Simulation summary

Task: estimate the HSE06 result for IrKSe2 (space group No. 166).
Answer: calculated minimum direct energy gap 2.151 eV

Task: estimate the MS-PBEl result for CdAg2GeTe4 (space group No. 82) (remark: doubtful: the gap is so narrow that the bands may be crossed or inverted).
Answer: calculated minimum direct energy gap 0.040 eV